Crystal & System & Method & Remark & Base-10 logarithm of the Ru(0001)-to-hydroxylated-Si3N4 uptake rate ratio at 250 °C & Base-10 logarithm of the Ru(0001)-to-hydroxylated-Si3N4 uptake rate ratio at 350 °C \\
\hline
bare Ru(0001) versus β-Si3N4(0001) with 6.0 OH and 6.0 NH per nm² & initial uptake of bis(ethylcyclopentadienyl)ruthenium after the inhibitor bis(dimethylamino)dimethylsilane (100 Pa; a layer with a one-molecule gap in each cell wherever it stays), precursor at 10 Pa & transition-state theory on optB88-vdW//r2SCAN+rVV10 (no better than guessing on published processes) & r2SCAN+rVV10 missed its lab check on sticking probabilities; first steps on ideal surfaces, not a film's selectivity; the slab has a lower form; this approach missed its lab check on selectivity; uptake on Ru(0001) may be too high; uptake on hydroxylated Si3N4 is rough & 12.6 & 10.3 \\